Simulation summary

r2SCAN+rVV10 gives AgCu2ThCl8 (P-1) an energy of formation of -1.4 eV per atom.
r2SCAN+rVV10 predicts that La4Te7 (P-42m) has an electrons per atom (filled shells, La 5d) of 2.0, an electrons per atom (filled shells, La 4f) of 0.2, a band centre from the Fermi level (filled shells, La 4f) of -2.18 eV, an electrons per atom (filled shells, Te 5s) of 1.7, a band centre from the Fermi level (filled shells, Te 5s) of -11.30 eV and an electrons per atom (filled shells, Te 5p) of 4.4.